Simulation summary

Within PET-OMAD-S (machine-learned potential), Ti2S [P63/mmc] is found to have a lowest zone-centre optic mode frequency (negative when imaginary) of 107.2 1/cm.
TaB [Cmcm] (+0.75% uniaxial strain along [001]) was studied in PBEsol, where its lowest zone-centre optic mode frequency (negative when imaginary) equals 171.4 1/cm.
SiHF3 [Cmc21] (at 1.5 GPa) was studied in r2SCAN+D3(BJ), where its lowest zone-centre optic mode frequency (negative when imaginary) equals 57.64 1/cm.
Co2RhNi3Zn6 [Immm] was studied in r2SCAN, where its lowest zone-centre optic mode frequency (negative when imaginary) equals 71.22 1/cm.
Ti6Al3C2N [Cm] ((010) plane strained biaxially by -1.2%) was studied in r2SCAN, where its lowest zone-centre optic mode frequency (negative when imaginary) equals 178.5 1/cm.
Within PET-OMAD-S (machine-learned potential), ordered Cd0.5Mg0.5Se [Pmc21] is found to have a lowest zone-centre optic mode frequency (negative when imaginary) of 28.77 1/cm.
Ca3Be2Cu2As4 [P-3m1] was studied in HSE06, where its lowest zone-centre optic mode frequency (negative when imaginary) equals 56.33 1/cm.
Within HSE06, CaIr2BP [I4mm] is found to have a lowest zone-centre optic mode frequency (negative when imaginary) of 110.0 1/cm.
Within vdW-DF3-opt2, NbAs [I41md] ((110) plane strained biaxially by -2%) is found to have a lowest zone-centre optic mode frequency (negative when imaginary) of 149.8 1/cm.
MgAg2GeO4 [I-4] was studied in PBEsol, where its lowest zone-centre optic mode frequency (negative when imaginary) equals 26.99 1/cm.
Within rVV10, 1T-VSe2 [P-3m1] (+1.6% biaxial strain in the (0001) plane, other dimensions held) is found to have a lowest zone-centre optic mode frequency (negative when imaginary) of 128.6 1/cm.
Within PET-MAD-S 1.6 (machine-learned potential), Mg4InSn [P4/mmm] is found to have a lowest zone-centre optic mode frequency (negative when imaginary) of 83.77 1/cm.
Within PBEsol, CaHfP [P4/nmm] is found to have a lowest zone-centre optic mode frequency (negative when imaginary) of 134.6 1/cm, a basal-plane ρe-ph at 300 K of 15.16 μΩ-cm, a ρph(300 K) along c of 138.1 μΩ-cm, a total EPC strength λ of 0.200 and an electronic mean free path at T = 300 K of 14.04 nm.
Within HSEsol, SrPdF6 [Fm-3m] ((001) plane strained biaxially by +2%) is found to have a lowest zone-centre optic mode frequency (negative when imaginary) of 25.38 1/cm.
Within LDA, Tl2Ga2S3Te [P3m1] is found to have a lowest zone-centre optic mode frequency (negative when imaginary) of 14.82 1/cm.
Within PBEsol, Rb2GeSeTe [P21/m] is found to have a lowest zone-centre optic mode frequency (negative when imaginary) of 28.88 1/cm.
Within HSE06, Ra2ZnSO6 [Fm-3m] is found to have a lowest zone-centre optic mode frequency (negative when imaginary) of -115.9 1/cm.
Within rVV10, tetragonal PbO (+3% biaxial strain parallel to (110), zero out-of-plane strain) is found to have a lowest zone-centre optic mode frequency (negative when imaginary) of 75.29 1/cm.
Within r2SCAN, TaTi3Au2 [Amm2] is found to have a lowest zone-centre optic mode frequency (negative when imaginary) of 55.51 1/cm.
Within r2SCAN, Na2YBiTe3Se [Pm] (+2% biaxial strain in the (010) plane) is found to have a lowest zone-centre optic mode frequency (negative when imaginary) of 46.59 1/cm, a mean electronic dielectric constant ε∞ of 8.028 and a static refractive index n(0) averaged over directions of 2.833.
V3Ge2Sn [Imm2] was studied in PBEsol (remark: doubtful: it relaxed to a cell whose proportions differ from the given one's by over 8%), where its lowest zone-centre optic mode frequency (negative when imaginary) equals -60.42 1/cm.
ZrSn3Se8 [P2/m] was studied in r2SCAN+D3(BJ), where its lowest zone-centre optic mode frequency (negative when imaginary) equals 21.30 1/cm.
Ca2AuSn [P4/mmm] was studied in PBEsol, where its lowest zone-centre optic mode frequency (negative when imaginary) equals 66.72 1/cm.
Hf3Nb5Ru4 [I4/mmm] (-1% strain applied along the [001] axis) was studied in PBEsol, where its lowest zone-centre optic mode frequency (negative when imaginary) equals 78.17 1/cm.